Calculated properties

With r²SCAN-D4//ωB97X-D3(BJ), we obtain for the gas-phase dissociative ionization e⁻ + MoCp(CO)3 → MoCp(CO)2⁺ + CO + 2 e⁻ (remark: not checked against measurements; a ground state's spin is unsure) a thermodynamic threshold (T = 0 K) of 9.31 eV. Calculations on the gas-phase dissociative ionization e⁻ + Mo(iPrCp)2H2 → Mo(iPrCp)2H + H⁺ + 2 e⁻ with PBE0-D3(BJ)//ωB97X-D3(BJ) (remark: not checked against measurements) yield a thermodynamic threshold (T = 0 K) of 16.34 eV.